Simulation summary

At the hybrid DFT (HSE06) level, LuCm(PO4)2 (I-4m2) shows a calculated bandgap of 7.0 eV.
According to hybrid DFT (HSE06), CsNbBr3Cl3 (R3m) has a calculated bandgap of 2.5 eV.